Compound  Space group  Theory  Result
Al3PAs2  No. 12  SevenNet-l3i5 (machine-learned potential)  modulus of rigidity (Hill average) 34.25 GPa; E_Hill 90.67 GPa; isotropic Poisson ratio (VRH) 0.324; vL (polycrystal) 5.663 km s⁻¹; transverse sound velocity vt of the polycrystalline aggregate 2.891 km s⁻¹; θD^el 370.2 K
BaCoGa6  No. 123  HISS  C33 135.6 GPa; C44 38.45 GPa; isotropic Poisson ratio (VRH) 0.263